First-principles data

Compound; Space group; Functional; Compression modulus [GPa]
Sc4IrAg2Zn; R-3m; PET-OMAD-S (machine-learned potential); 101